{"formula": "NaCl-type tin telluride", "case": "based on the r2SCAN crystal structure", "xc": "G0W0 from r²SCAN", "calculated lowest direct bandgap [eV]": 0.27, "lab value": "band gap = 0.18 eV"}